DFT results

1. Ni2B (Fm-3m), neutral Ni-on-B antisite, 24-atom cell, B-rich: PET-OMAD-S (machine-learned potential) formation energy 4.11 eV
2. YScCSe (R3m, no. 160), neutral scandium antisite on the yttrium site (Sc_Y), 64-atom supercell, referenced to the pure elements: SOGGA (remark: doubtful: it includes the strain energy of another functional's geometry) formation energy 0.25 eV
3. GaAl3P2As2 (P3m1, no. 156), neutral arsenic antisite on the phosphorus site (As_P) (next to 4 Al), 32-atom supercell, referenced to the pure elements: LDA (remark: doubtful: it includes the strain energy of another functional's geometry) formation energy 0.22 eV
4. BaCa2Ti2H14 (I4/mmm), neutral H vacancy (2-fold site), 38-atom cell, from the pure elements: PET-OMat-S (machine-learned potential) formation energy 0.38 eV
5. Sr2Au4InGa3 (P-4m2, no. 115), neutral gallium vacancy (V_Ga) (4-fold site), 30-atom supercell, referenced to the pure elements: r²SCAN+SOC (remark: doubtful: it includes the strain energy of another functional's geometry) formation energy 1.02 eV
6. CoCuSn2 (P-6m2, no. 187), neutral cobalt vacancy (V_Co), 32-atom supercell, referenced to the pure elements: HSE06 (remark: doubtful: it includes the strain energy of another functional's geometry) formation energy -0.22 eV
7. Be12Au (I4/mmm), neutral H interstitial, 52-atom cell, Au-rich: MACE-MPA-0 (machine-learned potential) formation energy 0.95 eV
8. Si6C5Ge (P-4m2, no. 115), neutral lithium at an interstitial site (Li_i), 48-atom supercell, referenced to the pure elements: LDA (remark: doubtful: it includes the strain energy of another functional's geometry) formation energy -0.07 eV
9. Sc2Ru12P7 (P-6), neutral P vacancy (5-fold site), 42-atom cell, from the pure elements: r²SCAN formation energy 4.70 eV
10. ScZrIrAg (F-43m, no. 216), neutral scandium antisite on the silver site (Sc_Ag), 32-atom supercell, referenced to the pure elements: PBEsol formation energy 0.61 eV
11. Hf6CN2 (P-31m, no. 162), neutral hydrogen at an interstitial site (H_i), 27-atom supercell, referenced to the pure elements: PET-OMAD-S (machine-learned potential) formation energy -0.89 eV
12. Cu14ZnGe (Amm2, no. 38), neutral copper vacancy (V_Cu) (site 4 of 7), 48-atom supercell, referenced to the pure elements: PBEsol formation energy 1.12 eV
13. Zr5Zn2Sn (Fmmm), neutral Sn vacancy, 32-atom cell, from the pure elements: HSE06 (remark: doubtful: it includes the strain energy of another functional's geometry) formation energy 3.79 eV
14. Co2AuTe4 (I4_1/amd, no. 141), neutral hydrogen at an interstitial site (H_i), 28-atom supercell, referenced to the pure elements: PBEsol formation energy 0.58 eV
15. AlB2P3 (Pmm2, no. 25), neutral phosphorus vacancy (V_P) (next to 4 B), 48-atom supercell, referenced to the pure elements: LDA (remark: doubtful: it includes the strain energy of another functional's geometry) formation energy 4.87 eV
16. VPdS2 (P-6m2), neutral S-on-Pd antisite, 36-atom cell, from the pure elements: PBEsol formation energy 0.59 eV
17. RuAgBi2O6 (R3, no. 146), neutral oxygen vacancy (V_O) (site 1 of 2), 30-atom supercell, referenced to the pure elements: r²SCAN+D3(BJ) (remark: doubtful: it includes the strain energy of another functional's geometry) formation energy 3.06 eV
18. gallium sesquiselenide (Ga2Se3) (I4_1md, no. 109), neutral selenium antisite on the gallium site (Se_Ga), in the gallium-rich limit, using a cell of 40 atoms: SOGGA (remark: doubtful: it includes the strain energy of another functional's geometry) formation energy 3.68 eV
19. Ge3Si13 (Pmm2, no. 25), neutral lithium at an interstitial site (Li_i), in the germanium-rich limit, using a cell of 32 atoms: mBEEF (remark: doubtful: it includes the strain energy of another functional's geometry) formation energy 0.39 eV
20. BaPd2Ge (P6_3/mmc, no. 194), neutral germanium vacancy (V_Ge), 32-atom supercell, referenced to the pure elements: r²SCAN formation energy 2.33 eV
21. Co2Ge (P4/nmm), neutral B interstitial, 24-atom cell, Co-rich: HSE06 (remark: doubtful: it includes the strain energy of another functional's geometry) formation energy 2.53 eV
22. TaMo3Se4Te4 (P1, no. 1), neutral tellurium antisite on the selenium site (Te_Se) (site 2 of 4), 24-atom supercell, referenced to the pure elements: r²SCAN+rVV10 formation energy 0.81 eV
23. La2AuAl7 (P4mm, no. 99), neutral gold vacancy (V_Au), 40-atom supercell, referenced to the pure elements: AM05 (remark: doubtful: it includes the strain energy of another functional's geometry) formation energy 2.36 eV
24. TaPdZn2 (P4/mmm, no. 123), neutral palladium antisite on the tantalum site (Pd_Ta), 32-atom supercell, referenced to the pure elements: HSE06 (remark: doubtful: it includes the strain energy of another functional's geometry) formation energy -0.58 eV